Computed values

orthorhombic CdCl3Rb in Pnma, missing Cd atom (V(Cd)) / r²SCAN+rVV10 with HSE06 band edges / trap level E_t − E_v (2+/+): 0.57 eV / trap depth E_c − E_t (2+/+): 4.55 eV / trap level E_t − E_v (+/0): 0.66 eV / trap depth E_c − E_t (+/0): 4.46 eV / trap level E_t − E_v (-/2-): 2.79 eV / trap depth E_c − E_t (-/2-): 2.33 eV
wurtzite OZn, In–Cu defect pair (In(Zn)–Cu(Zn)) / r²SCAN / trap level E_t − E_v (+/0): 1.17 eV
cubic CaIn2O4 in Fd-3m, In self-interstitial (In(i)) / DD-RSH-CAM (remark: further charges may be stable) / trap level E_t − E_v (3+/+): 4.19 eV / trap depth E_c − E_t (3+/+): 0.75 eV / trap level E_t − E_v (+/0): 4.89 eV / trap depth E_c − E_t (+/0): 0.05 eV
Cu2ZnSiSe2S2 in C2, Mg on Cu's site / r²SCAN with HSE06 band edges / trap level E_t − E_v (+/0): 2.03 eV / trap depth E_c − E_t (+/0): 0.03 eV